Calculated properties

| compound | symmetry | functional | remark | formation energy [eV atom⁻¹] |
|---|---|---|---|---|
| monoclinic Ag2CuIn4 | C2/m | r2SCAN+SOC | doubtful: it includes the strain energy of another functional's geometry | -0.03 |